DFT results

* O vacancy near the interface of SiO2 on polar 4H-SiC surfaces, 2.6 Å into the amorphous SiO2 from interface 2, the C face, (000-1), of 4H-SiC against SiO2, total charge 0, reaction: Si-Si + H2O → Si-OH + H-Si: r2SCAN (remark: one path at one site in one model; the top is that of the reactants' approach, before the bond breaks; the reactants have a lower arrangement; the bond breaks after this top; not checked against measurements) ΔE‡ (forward) 0.83 eV